{"compound": "surface reaction CH3CO_ads → CH2CO_ads + H_ads on single-crystal Ir(211)", "method": "RPBE//rev-vdW-DF2", "energy barrier for the surface reaction from the adsorbed initial state [eV]": 1.13}
{"compound": "the reaction Al(CH3)2* + RhCl(CO)2* → Al(CH3)2Cl* + Rh(CO)2* on Rh(211)", "method": "rev-vdW-DF2", "remark": "this method missed its lab check; the barrier may be far too high, as the path may not begin at the reactant's lowest pose; only an estimate, as no saddle converged; further bonds break past the saddle", "reaction barrier referenced to the separately adsorbed reactants [eV]": 1.48}
{"compound": "gaseous IrO2F2⁻", "system": "singlet, anion of: difluorodioxoiridium", "method": "PBE0-D3(BJ)//ωB97X-D3(BJ)", "S–T gap E_triplet − E_singlet (without ZPVE) [eV]": 0.29}
{"compound": "surface reaction CH3NH_ads → CH3N_ads + H_ads on single-crystal Co(0001)", "method": "harmonic transition-state theory on r2SCAN+rVV10//rev-vdW-DF2", "remark": "the same calculation in rev-vdW-DF2 missed its lab check on barriers", "log10(kf/s⁻¹) at 200 °C": 8.3, "log10(kf/s⁻¹) at 300 °C": 9.2, "log10(kf/s⁻¹) at 400 °C": 9.8, "common logarithm of the rate constant of the back reaction in s⁻¹ per site, at 300 °C and unit coverages": 4.3}
{"compound": "an O vacancy with added Se near the interface of amorphous SiO2 on amorphous InGaZnO4 (model 2)", "system": "1.2 Å into the amorphous InGaZnO4 from interface 1", "method": "HISS", "remark": "one site in one model; the defect moves or rebonds away from this site; a nearby site is lower; a lower structure may be missing; its depth differs with its charge; not checked against measurements", "Se binding energy at fixed charge state q = +2 (free-atom reference, positive = bound) [eV]": 1.22, "energy gain on capture of a free Se atom (positive if bound), Fermi level at the a-InGaZnO4 valence band maximum [eV]": 1.22, "detachment energy of selenium as a free atom when the Fermi level lies at midgap of amorphous InGaZnO4 [eV]": 1.22}
{"compound": "Ru (ruthenium metal)", "space_group": "Fm-3m, No. 225", "system": "Ni replacing Ru at the coherent twin interface with (111) twin plane", "method": "r2SCAN meta-GGA", "Bader charge on Ni at the site closest to the fault plane [e]": 0.02, "nearest-neighbour distance of Ni at the site closest to the fault plane [Å]": 2.655, "nickel Bader net charge away from the fault (bulk-like site) [e]": 0.02, "Ni nearest-neighbour distance far from the fault plane [Å]": 2.672, "V_rel (far from the fault) [Å^3]": -2.5}
{"compound": "AlI/Mo(321)", "method": "rev-vdW-DF2", "change in zero-point energy upon adsorption [eV]": 0.04, "net charge of the adsorbed species by Bader analysis [e]": 0.17, "work function change upon adsorption at one adsorbate per 1.11 nm² [eV]": -0.17, "highest harmonic wavenumber of the adsorbate [cm^-1]": 306}
{"compound": "dissociation of Ti(HN(CH3)2)(NH)* into Ti(NH)* and HN(CH3)2* on N/Ti-terminated TiN(100)", "method": "harmonic transition-state theory on RPBE//rev-vdW-DF2", "log10(kf/s⁻¹) at 200 °C": 2.1, "log10(kf/s⁻¹) at 300 °C": 3.9, "log10(kf/s⁻¹) at 400 °C": 5.2, "common logarithm of the rate constant of the back reaction in s⁻¹ per site, at 300 °C and unit coverages": 10.0}
{"compound": "gaseous Zr(tBu)Cl3", "system": "name: (tert-butyl)trichlorozirconium", "method": "binary-encounter-Bethe (BEB) theory on Hartree-Fock orbitals with an ωB97M-V threshold", "remark": "not checked against measurements; Hartree-Fock's electronic state may differ from DFT's", "k_ion (Maxwellian electrons, kBT = 2 eV) [m³/s]": 4.1e-16, "k_ion (Maxwellian electrons, kBT = 3 eV) [m³/s]": 3.7e-15, "k_ion (Maxwellian electrons, kBT = 5 eV) [m³/s]": 2.7e-14, "k_ion (Maxwellian electrons, kBT = 10 eV) [m³/s]": 1.5e-13}
{"compound": "gas-phase dissociative electron attachment e⁻ + BEt2Cl → BEt2⁻ + Cl", "method": "CCSD(T)//ωB97X-D3(BJ)", "remark": "not checked against measurements", "thermochemical reaction threshold ΔE(0 K) [eV]": 4.98}
{"compound": "TaCl5 adsorbed on α-cristobalite SiO2(101) with 4.9 single silanols per nm²", "system": "coverage 0.61 per nm², intact", "method": "r2SCAN+rVV10", "net charge of the adsorbed species by Bader partitioning [e]": -0.04, "adsorption-induced vacuum level shift [eV]": 0.24}
{"compound": "hydroxylated wurtzite ZnO(0001) with a bridging OH density of 5.6 × 10¹⁴ cm⁻²", "system": "surface O atom (bonded to H and 2 Zn; accepting an H bond from O; 0.2 Å above the adsorbate-free surface's top heavy atom; one of 2 alike) beside reacted InMe3 (split into C2H6In (on O) and CH3 (on Zn)), areal coverage of 0.92 per square nanometer", "method": "r2SCAN ΔSCF on r2SCAN+rVV10 geometries", "remark": "its lab check passed, but had no case like this; the slab has an unscreened polarization field; other products may be lower", "ΔBE_final(O 1s) vs. substrate peak [eV]": 1.03}
{"compound": "the aqueous cleavage of the Si-C bond of Si(CH2SiH3)2(OH)-CH2SiH3 (a cluster model of SiC or SiCO) by F⁻", "system": "3 further explicit waters, etchant at 1 mol/L, associative path", "method": "r2SCAN-D4/SMD//B3LYP-D4", "remark": "this method missed its lab check; in ωB97M-V/SMD it lies below a neighboring minimum, so is no barrier from that side", "activation free energy from the separated reactants to the first transition state (Si–F bond formation) at 25 °C [kJ/mol]": 61.8}
{"compound": "substitutional zirconium on an tantalum site in a-Ta4N5", "system": "sample mean, one value per site", "method": "r2SCAN meta-GGA", "remark": "not checked against measurements; a learned potential made the glass", "substitution energy with bulk Zr and bulk Ta as reference states [eV]": -1.20}
{"compound": "CHC* dissociation to CH* + C* on β-Mo2N(001) (Mo/N termination)", "method": "r2SCAN+rVV10//rev-vdW-DF2", "remark": "not checked against measurements", "reaction energy at infinite separation of the adsorbed species [eV]": -1.19}
{"compound": "reaction Pt(CH2)(CH3)2(Cp)* → Pt(CH3)2(Cp)* + CH2* on Si-terminated PtSi(011) (axes b < a < c)", "method": "rev-vdW-DF2", "remark": "this method missed its lab check", "energy barrier for the surface reaction from the adsorbed initial state [eV]": 1.11}
{"compound": "amorphous oxide of In and Ga in the atomic ratio 2:1", "system": "In atom (bonded to 6 O at 2.10 to 2.42 Å), defect-free quenched configuration #1", "method": "HSE06 on r2SCAN geometries", "remark": "such values missed their lab check, which had only other elements; a learned potential made the glass", "indium-115 quadrupolar coupling C_Q [MHz]": 228}
{"compound": "amorphous Al2O3 with 7.2×10¹⁴ OH/cm²", "system": "reaction OH* + AcOH → OAc* + H2O (AcOH = acetic acid), A = 1.11 nm², P = 10 Pa", "method": "transition-state theory on optB88-vdW//r2SCAN+rVV10", "remark": "r2SCAN+rVV10 missed its lab check on sticking probabilities; includes a surface proton's move; one patch of a glass that a learned potential made; the slab has a lower form; with estimated vibrations", "Arrhenius activation energy at 250 °C, relative to the adsorbed state [eV]": 0.57, "log10(k/s⁻¹) from the adsorbed state at 250 °C": 7.9}
{"compound": "a 5-atom W cluster on Al(111)", "system": "lowest flat-lying form", "method": "r2SCAN+rVV10", "shortest W-W bond length in the cluster [Å]": 2.32, "nearest-neighbor distance to a surface Al atom [Å]": 2.58, "sum of the Hirshfeld spin moments of the cluster atoms [μ_B]": 0.0, "metal–support adhesion energy of the whole cluster, with the free cluster held in its adsorbed shape (positive if bound) [eV]": 14.28}
{"compound": "the gas-phase dissociative electron attachment e⁻ + Cu(OMe) → Cu⁻ + OCH3", "method": "CCSD(T)//ωB97X-D3(BJ)", "remark": "not checked against measurements", "thermochemical reaction threshold ΔE(0 K) [eV]": 1.42}
{"compound": "sublimation 1/3 Al3(NMe2)3H6(s) → AlC2H8N(g)", "system": "molecular crystal, space group P21/c, Z = 4 in the primitive cell", "method": "rev-vdW-DF2", "remark": "this method missed its lab check on differences between like compounds; this functional's sublimation energies depend on the pseudopotentials", "static sublimation energy without vibrational contributions [kJ/mol]": 153.8, "heat of sublimation at 298 K [kJ/mol]": 147.0}
{"compound": "ZnF2(110)", "system": "reaction Zn* + 2 F* + H(Me2amd)(g) → Zn vacancy + ZnF(Me2amd)(g) + HF(g) (Me2amd = N,N'-dimethylacetamidinate) at a top Zn atom (originally bonded to 5 F), 1.65 nm² slab cell", "method": "HSE06-D3(BJ)//r2SCAN+rVV10", "remark": "r2SCAN+rVV10 missed its lab check on which materials etch", "overall reaction energy, normalised to the number of atoms removed [eV]": 3.40}
{"compound": "layered hexagonal (held flat) GaN with Sc on 8.33% of the cation sites", "system": "clamped to the wurtzite phase's (0001) plane at -1% biaxial strain, one quasi-random Ga44Sc4N48 cell", "method": "DFT-LDA", "remark": "not checked against measurements", "energy above the wurtzite film [meV per formula unit]": 569.8}
{"compound": "the aqueous cleavage of the Si-N bond of Si(OSiH3)3-NHSiH3 (a cluster model of silicon oxynitride) by OH⁻", "system": "3 further explicit waters, etchant at 1 mol/L, associative path", "method": "PBE0-D3(BJ)/SMD//B3LYP-D4", "remark": "this method missed its lab check; the change with temperature is unreliable; ωB97M-V's Si-N barriers are far below those from measured etch rates", "common logarithm of the transition-state theory (TST) rate per bond per second in 1 molar etchant at 80 °C": 3.8}
{"compound": "amorphous In-Ga-Zn oxide (In:Ga:Zn = 1:1:2)", "system": "O atom (neighbours In at 2.03 Å (which has 4 O), Zn at 2.13 Å (4 O), Zn at 2.13 Å (4 O), In at 2.44 Å (6 O); 2.6 Å from the defect) at an O vacancy holding one H (charge +1; as H on metal; the missing O was bonded to 3 In and 1 Zn; nearest metals Zn at 1.9 Å, In at 2.2 Å, In at 2.3 Å, In at 2.7 Å and Zn at 3.6 Å)", "method": "LAK on r2SCAN geometries", "remark": "such values missed their lab check; a learned potential made the glass; includes a lasting rearrangement of the glass", "NQCC C_Q for ¹⁷O [MHz]": -3.18, "asymmetry ηQ of the quadrupole coupling tensor": 0.31}
{"compound": "pristine surface of amorphous InGaZnO4", "system": "C atom (bonded to 3 H and Al; one of 2 alike) of intact adsorbed AlMe2(OiPr), areal coverage of 0.86 per square nanometer", "method": "HSE06 ΔSCF on r2SCAN+rVV10 geometries", "remark": "not checked against measurements; one small patch, and a learned potential made the glass", "C 1s CLS (reference: C bonded to 3 H and Al in AlMe2(OiPr) gas) [eV]": -0.81}
{"compound": "gas-phase dissociative ionization e⁻ + SnMe3Br → SnMe3⁺ + Br + 2 e⁻", "method": "r2SCAN-D4//ωB97X-D3(BJ)", "remark": "not checked against measurements", "thermochemical reaction threshold ΔE(0 K) [eV]": 10.09}
{"compound": "SrPdCd2", "space_group": "Cmcm, No. 63", "system": "after r2SCAN structural relaxation, unit cell with a < c < b", "method": "PBEsol + Boltzmann transport with a constant mean free path", "remark": "the same calculation in r2SCAN missed its lab check; the mean Hall coefficient's sign depends on the scattering that is assumed; so anisotropic that a polycrystal's value can lie far from the mean", "low-field ordinary Hall constant at 295 K for a field applied along the a direction (positive if hole-like) [×10⁻¹⁰ m³/C]": -0.472, "weak-field ordinary Hall coefficient at 295 K with the magnetic field along the b axis [×10⁻¹⁰ m³/C]": -0.781, "ordinary weak-field Hall coefficient at 295 K with the field along the c axis (negative for electron-like carriers) [×10⁻¹⁰ m³/C]": 0.391, "directional mean of the ordinary Hall coefficient for ωcτ ≪ 1 at 295 K (RH < 0 for electrons) [×10⁻¹⁰ m³/C]": -0.287}
{"compound": "anatase TiO2 supercell of 12 formula units with 1 Ti replaced by Ba and 1 O vacancy", "system": "most stable configuration found, fully relaxed cell, P1 symmetry, ideal anatase axes with a ≤ b", "method": "r2SCAN+rVV10", "remark": "not checked against measurements; the anatase cell is partly reconstructed", "lattice parameter a [Å]": 3.506, "unit-cell edge length b [Å]": 3.725, "unit-cell dimension c [Å]": 10.828, "cell volume per formula unit [Å^3]": 35.32, "largest departure of a unit-cell angle from 90° [degrees]": 2.3}
{"compound": "oxygen vacancy (V_O) in amorphous indium zinc oxide with In:Zn = 1:2", "method": "DD-PBE0", "remark": "a learned potential made the glass; may be too deep; leaves out levels buried in the valence band; some of its traps are shallow in r2SCAN, and may ionise in a larger cell", "std. dev. over sites of the occupied defect KS level, charge 0 [eV]": 0.39}
{"compound": "clean Si(001)-2×1 with one Sn atom just underneath the site", "system": "reaction AsH3(g) → AsH2* + H* (dissociative adsorption) at the two atoms of one dimer (bare Si and bare Si), in-plane supercell area 2.36 nm²", "method": "rev-vdW-DF2//r2SCAN+rVV10", "remark": "r2SCAN+rVV10 missed its lab check on barriers", "ETS relative to separated reactants [eV]": -0.25, "activation energy for the back reaction [eV]": 1.98}
{"compound": "amorphous oxide of In and Zn in the atomic ratio 1:1", "system": "O atom (bonded to 3 In and 1 Zn; to 2 In and 2 Zn without the defect; 3.47 Å from the defect) at an O vacancy (charge 0; the missing O was bonded to 2 In and 1 Zn; nearest metals In at 1.7 Å, Zn at 2.0 Å, In at 2.2 Å, In at 3.1 Å and Zn at 3.8 Å)", "method": "r2SCAN meta-GGA", "remark": "not checked against measurements; a learned potential made the glass; with the core hole its sign may differ", "initial-state contribution to the O 1s binding energy shift from the average over O atoms in the defect-free film [eV]": 0.19, "O 1s binding energy shift in the initial-state approximation, relative to the same atom without the defect [eV]": -0.15}